DFT results

[B3LYP-D4/C-PCM with no outer waters] aqueous [La(H2O)9]³⁺, tricapped trigonal prismatic, singlet: min. La–water bond length = 2.641 Å, max. lanthanum–water bond length r(La–Ow) = 2.664 Å